Computed values

Mo on Ni's site in amorphous Ni50Ta50, mean over sites by r2SCAN meta-GGA (remark: not checked against measurements; a learned potential made the glass; only 2 sites gave a value; sites were chosen for an easy hop of the host's atom) => vacancy binding energy, E$_{b}$, with a neighbouring Ni vacancy (positive if attractive) 0.23 eV